MgO (space group No. 225), K_{Mg}, q = -1, n_def = 1 × 10²⁰ cm⁻³, no scattering by free carriers
functional: HSE06 (partly with r2SCAN force constants) + T-matrix and Boltzmann transport
remark: the same calculation in r2SCAN missed its lab check on dopants that give free carriers; the defect's scattering is probably a little low
lattice thermal conductivity κ_L at 200 K: 66.1 W/m·K
lattice thermal conductivity κ_L at 400 K: 32.8 W/m·K
lattice thermal conductivity κ_L at 600 K: 21.5 W/m·K

zinc-blende AlAs (space group No. 216), Sb_{Al}, q = +2, n_def = 1 × 10²⁰ cm⁻³, no scattering by free carriers
functional: r2SCAN + T-matrix and Boltzmann transport
remark: this method missed its lab check on dopants that give free carriers; the defect's scattering is probably a little low
lattice thermal conductivity κ_L at 200 K: 47.7 W/m·K
lattice thermal conductivity κ_L at 400 K: 28.6 W/m·K
lattice thermal conductivity κ_L at 600 K: 20.9 W/m·K

4H-SiC (space group P63mc), Pb on Si's site, 4H polytype, hexagonal (h) Si site, neutral, 1e20 defects/cm³, averaged over directions
functional: HSE06 (partly with r2SCAN force constants) + T-matrix and Boltzmann transport
remark: the same calculation in r2SCAN missed its lab check; from a small supercell, whose images affect the defect strongly
lattice thermal conductivity κ_L at 200 K: 184 W/m·K
lattice thermal conductivity κ_L at 400 K: 116 W/m·K
lattice thermal conductivity κ_L at 600 K: 86.1 W/m·K

zinc-blende GaAs, Fe_{Ga}, 1×10^20 uncharged defects per cm³, each with 5 unpaired electrons
functional: HSE06 (partly with r2SCAN force constants) + T-matrix and Boltzmann transport
remark: the same calculation in r2SCAN missed its lab check; leaves out scattering by the defect's spin or reorientation; the change in the bonds probably reaches beyond the atoms calculated
lattice thermal conductivity κ_L at 200 K: 55.4 W/m·K
lattice thermal conductivity κ_L at 400 K: 28.2 W/m·K
lattice thermal conductivity κ_L at 600 K: 18.5 W/m·K

zinc-blende Ge0.5Si0.5, Al_{Si}, ordered approximant, net defect charge -1 e, 1×10²⁶ defects/m³, e-ph scattering omitted
functional: PBEsol (partly with r2SCAN force constants) + T-matrix and Boltzmann transport
remark: the same calculation in r2SCAN missed its lab check on dopants that give free carriers; the change in the bonds probably reaches beyond the atoms calculated; the real, disordered material conducts heat much less well
lattice thermal conductivity κ_L at 200 K: 121 W/m·K
lattice thermal conductivity κ_L at 400 K: 61.7 W/m·K
lattice thermal conductivity κ_L at 600 K: 41.1 W/m·K

C (space group No. 227), Si_{i}, 1 × 10²⁰ cm⁻³ defects in the -1 charge state, 1 unpaired electron each, excluding scattering by free carriers
functional: r2SCAN + T-matrix and Boltzmann transport
remark: this method missed its lab check on dopants that give free carriers; leaves out scattering by the defect's spin or reorientation
lattice thermal conductivity κ_L at 200 K: 1080 W/m·K
lattice thermal conductivity κ_L at 400 K: 443 W/m·K
lattice thermal conductivity κ_L at 600 K: 368 W/m·K

c-BN, Li_{i}, q = +1, n_def = 1 × 10²⁰ cm⁻³, no scattering by free carriers
functional: PBEsol (partly with r2SCAN force constants) + T-matrix and Boltzmann transport
remark: the same calculation in r2SCAN missed its lab check on dopants that give free carriers; the defect's scattering is probably a little low
lattice thermal conductivity κ_L at 200 K: 1350 W/m·K
lattice thermal conductivity κ_L at 400 K: 472 W/m·K
lattice thermal conductivity κ_L at 600 K: 337 W/m·K

ZnInGaO4 (space group No. 160), P_{Ga}, ordered host, defect charge +2, defect density 1E20/cm³, carrier scattering of phonons omitted, direction-averaged
functional: r2SCAN + T-matrix and Boltzmann transport
remark: this method missed its lab check on dopants that give free carriers; the defect's scattering is probably a little low; the real, disordered material conducts heat much less well
lattice thermal conductivity κ_L at 200 K: 34.5 W/m·K
lattice thermal conductivity κ_L at 400 K: 15.3 W/m·K
lattice thermal conductivity κ_L at 600 K: 10.0 W/m·K

cubic BAs, P_{B}, 1 × 10²⁰ cm⁻³ defects in the +1 charge state, 1 unpaired electron each, excluding scattering by free carriers
functional: r2SCAN + T-matrix and Boltzmann transport
remark: this method missed its lab check on dopants that give free carriers; leaves out scattering by the defect's spin or reorientation; rough, as its electronic state depends on the k-points
lattice thermal conductivity κ_L at 200 K: 141 W/m·K
lattice thermal conductivity κ_L at 400 K: 105 W/m·K
lattice thermal conductivity κ_L at 600 K: 87.6 W/m·K

zinc-blende GaP (space group No. 216), Mo_{Ga}, q = -1, n_def = 1 × 10²⁰ cm⁻³, no scattering by free carriers
functional: r2SCAN + T-matrix and Boltzmann transport
remark: this method missed its lab check on dopants that give free carriers; the defect's scattering is probably a little low
lattice thermal conductivity κ_L at 200 K: 123 W/m·K
lattice thermal conductivity κ_L at 400 K: 59.4 W/m·K
lattice thermal conductivity κ_L at 600 K: 37.7 W/m·K

w-AlN, Mo_{i}, uncharged defects at 1E20/cm3, mean over crystal directions
functional: PBEsol (partly with r2SCAN force constants) + T-matrix and Boltzmann transport
remark: the same calculation in r2SCAN missed its lab check; from a small supercell, whose images affect the defect strongly
lattice thermal conductivity κ_L at 200 K: 151 W/m·K
lattice thermal conductivity κ_L at 400 K: 90.8 W/m·K
lattice thermal conductivity κ_L at 600 K: 67.7 W/m·K

α-Al2O3, Si_{Al}, charge state +1, free-carrier scattering neglected, defect concentration 1 × 10²⁰ cm⁻³, directionally averaged
functional: PBEsol (partly with r2SCAN force constants) + T-matrix and Boltzmann transport
remark: the same calculation in r2SCAN missed its lab check on dopants that give free carriers; the defect's scattering is probably a little low
lattice thermal conductivity κ_L at 200 K: 66.9 W/m·K
lattice thermal conductivity κ_L at 400 K: 24.4 W/m·K
lattice thermal conductivity κ_L at 600 K: 15.6 W/m·K